[PBEsol] Sr2NiCuSb2 in P-6m2, #187, iron dopant on a nickel site, site fraction 1/4: electron spin polarization in an energy window around EF = -13.58 %, M_tot per cell = 2.54 μ_B, maximum local spin moment = 2.552 μ_B
[PBEsol] Sc3Co2Pd(110) surface in P4/mmm, #123, film 6.7 angstroms in thickness: electron spin polarization in an energy window around EF = 0.21 %, maximum local spin moment = 0.112 μ_B